compound; space group; system; functional; remark; highest zone-center phonon [cm⁻¹]
ordered Cd₀.₆₂₅Hg₀.₃₇₅S; No. 156; (0001) in-plane biaxial strain of -2%; DFT-r2SCAN; without LO-TO splitting; 303
Ta5Nb3; P4/mmm; -; DFT-PBEsol; without LO-TO splitting; 200
FeCo₂PdN; No. 123; -; DFT-PBEsol; without LO-TO splitting; 618
LuScN₂; No. 65; -; DFT-PBEsol; without LO-TO splitting; 562
V₂Ta₃; No. 166; -; MACE-MPA-0 (machine-learned potential); without LO-TO splitting; 177
chalcopyrite copper gallium ditelluride; No. 122; -; HISS+SOC; without LO-TO splitting; 216
Pt₇Ni₂; No. 162; -; DFT-PBEsol; without LO-TO splitting; 215
AgGaSO₅; No. 15; at the lattice parameters of AgInSO₅; DFT-r2SCAN; without LO-TO splitting; 1059
ordered MoGe₀.₅Si₁.₅; No. 123; -; PET-OMAD-S (machine-learned potential); without LO-TO splitting; 408
elemental manganese; No. 166; at 5 GPa; DFT-HSE06; without LO-TO splitting; 285
Zn₄SSeTe₂; No. 25; -; PET-MAD-S 1.6 (machine-learned potential); without LO-TO splitting; 205
BaIr₂Cd; No. 166; -; DFT-PBEsol; without LO-TO splitting; 222
ordered TaAs₀.₅P₀.₅; No. 160; -; DFT-PBEsol; without LO-TO splitting; 377
Au₂Ni₂SnSb; No. 107; -; DFT-PBEsol; without LO-TO splitting; 201
ordered Si₀.₃Ge₀.₇; No. 160; (0001) in-plane biaxial strain of -1%; DFT-r2SCAN; without LO-TO splitting; 488
Zn₂Sc₆O; No. 225; -; PBEsol+U; without LO-TO splitting; 455